DFT results

We ran HSE06 on Sr2ZnO3 (space group C2/c, no. 15) and found that its calculated minimum direct band gap is 4.16 eV.

We ran r²SCAN+U on Cu3(PO4)2 (space group P-1) and found that its calculated minimum direct band gap is 2.13 eV.